DFT results

Calculations on ScMo5 (C2/m) with r²SCAN yield a lattice parameter along the a axis of 10.17 Å, a lattice constant b of 3.181 Å, a unit-cell edge length c of 6.375 Å, a ρ_calc of 8.907 g/cm3, an average nearest-neighbor distance of 2.712 Å and an angle between the a and c axes of the conventional cell of 108.5 deg. Calculations on a Sb-for-W substitution (next to 6 Se) in trigonal ordered W0.75Mo0.25Se0.75Te1.25 (P3m1, trigonal) (sublattice concentration 1/9) with r2SCAN+rVV10 yield a lattice parameter along the a axis of 3.512 Å, a unit-cell edge length c of 27.39 Å, a doped-site bond distance d_avg, averaged over the 6 nearest neighbours of 2.780 Å and an atomic volume change ΔΩ/Ω_0 of 2.984 %. With PBEsol, we obtain for Fe2NiPt (P4/mmm) a lattice parameter along the a axis of 2.567 Å, a unit-cell edge length c of 3.678 Å, a ρ_calc of 12.52 g/cm3, an average nearest-neighbor distance of 2.567 Å, an average bond length from Pt to its 12 closest atoms of 2.579 Å and an average bond length from Ni to its 12 closest atoms of 2.579 Å. In the lab, NbB2 (P6/mmm) shows a = 3.089, c = 3.303 Å (AlB2 type (C32), ideal composition, X-ray diffraction) and a density of 6.8 g/cm³ (hexagonal, 298 K). Calculations on AlB2-type NbB2 with r²SCAN yield a lattice parameter along the a axis of 3.101 Å, a unit-cell edge length c of 3.323 Å, a ρ_calc of 6.871 g/cm3, an average nearest-neighbor distance of 2.008 Å and an average bond length from Nb to its 12 closest atoms of 2.443 Å.